Se2 W1, ultrathin sheet, in the unit cell of WS2; HSE06@PBE; calculated band gap 1.9 eV